Simulation summary

At the r2SCAN+rVV10 level, CsRbK2HfO4 in Ima2 shows an E_form of -2.2 eV atom⁻¹. According to r²SCAN, LiLu2Te4 in R-3m has a magnetic moment of 0.0 Bohr magnetons per atom. At the HSE level, Cd3TeS2 in P3m1 shows a calculated minimum direct energy gap of 0.76 eV and a calculated band-gap energy (incl. SOC) of 0.45 eV. At the r2SCAN+rVV10 level, CsNd12Te14 in Pmm2 shows an E_form of -1.7 eV atom⁻¹. At the HSE06+D3 level, a neutral Se vacancy defect in ScGeSe3 in R-3 (Se-rich) shows an E_form of 2.4 eV. At the r²SCAN level, Nd3PmPa4O16 in P-4m2 (remark: 4f levels left out) shows a calculated electronic band gap of 3.1 eV. According to r²SCAN, AuGaO2 in R-3m has a magnetic moment of 0.0 Bohr magnetons per atom. At the RPBE level, the (111) surface plane of Fe2AlB2 MAB phase (slab: large) shows a chlorine adsorption energy calculated with the RPBE functional of -0.68 eV, an OH adsorption energy (RPBE) of -0.41 eV and an E_ads(Cl) − E_ads(OH) (RPBE) of -0.27 eV. According to r²SCAN, the (010) surface plane of Ca7Mg16PtF48 in Cm (remark: may be polar) has a surface energy γ of 0.7 J/m^2. According to r²SCAN, CdHfO3 in R3c has a bulk modulus of 187 GPa. At the r²SCAN level, LaYTeO6 in P2_12_12_1 shows a Wulff shape elongation of 1.1, an equilibrium crystal shape (ECS) flatness of 1, a fraction of the Wulff shape covered by the predominant {hkl} family of 26 %, a weighted surface energy γ̄ (Wulff shape) of 1.09 J/m^2, a formation energy at a particle size of 5 nm of -2.614 eV atom⁻¹ and a degree of sphericity of the equilibrium crystal habit of 0.94. According to r²SCAN, Ag3PbZn4In(AsO4)6 in C2 has a magnetic moment of 0.0 Bohr magnetons per atom. According to a fit to the RPA's screening (on r2SCAN's bands), ScInAl2O6 in P21/m has a screening parameter of 1.49 Å⁻¹. According to r2SCAN+rVV10, CsGa(SeO4)2 in R-3 has a calculated electronic band gap of 4.0 eV. At the r²SCAN level, Ti2GeSi3 in C2 shows a bulk modulus of 141 GPa. At the r²SCAN level, the (110) surface plane of NbFe2Ni8Ga5 in P4/mmm (remark: on the NbNi4Ga3 side of (110), with the saddle 0.47 eV below the gas) shows a r2SCAN NH3(g) dissociative chemisorption barrier of 0.00 eV. According to the study of adsorption in HSE06 (starting from r2SCAN's structures), the (110) surface plane of Ba2C3 in C2/m has a HSE06-calculated oxygen adsorption energy ΔE_O of -0.50 eV, a HSE06-calculated sulfur adsorption energy ΔE_S of -1.68 eV and a HSE06 adsorption energy of O relative to that of S of 1.18 eV. According to r2SCAN+D4, GeTe2 in P2_1/c has a modulus of rigidity of 9 GPa and a Young modulus of 21 GPa. According to HSE, CsTi3GaSb4 in P6/mmm has a calculated electronic band gap of 0.0 eV. According to r2SCAN+U, Ni3Ga2GeO8 in P2_13 (elements: metals) has a minimum swap energy ΔE_swap over pairs of unlike atoms of -0.16 eV. According to r²SCAN, AgTaO3 in R-3c has an E_form of -2.2 eV atom⁻¹. At the r2SCAN+rVV10 level, Mg2SnSe4 in P2/m shows an average volume per atom of 23 A^3/atom. At the r²SCAN level, the (010) surface plane of Ca2LaGeS4Cl3 in Cmc2_1 shows a surface energy γ of 0.3 J/m^2. According to r²SCAN, Zr2Ti3Si4 in Pnma has a mean E_vac for a set of vacancies of 2.72 eV. At the r²SCAN level, a neutral N vacancy defect in B11C12N9 in P-6m2 (N-rich) shows an E_form of 6.4 eV. At the r2SCAN+rVV10 level, ZnCrO4 in I-4 shows an average volume per atom of 16 A^3/atom. At the r²SCAN level, the (110) surface plane of L12 Pt3Sn shows a surface energy γ of 1.6 J/m^2. According to r²SCAN, the (010) surface of Ba5SrMg2Si4O16 in C2/m has a surface energy γ of 0.8 J/m^2. According to r²SCAN, PbNd6Ge2S14 in P3 has an average volume per atom of 23 A^3/atom. At the r²SCAN level, the (301) surface of Cs2PdI2Cl4 in I4/mmm shows a surface energy γ of 0.1 J/m^2. According to r²SCAN, a neutral N vacancy defect in BaHf4N6 in Cmmm has a net magnetic moment of the vacancy supercell relative to the pristine supercell of 0.00 μB. According to r²SCAN, the (001) surface plane of NiCuZn2 in Pmmn (without spin polarization) has an electron work function of 4.7 eV.